Simulation summary

At the r²SCAN level, MnPd7 (Fm-3m) shows a modulus of rigidity of 57 GPa and an E of 155 GPa.
According to r²SCAN, BiScSe3 (P21/m) has a total magnetic moment per atom of 0.0 μB/atom.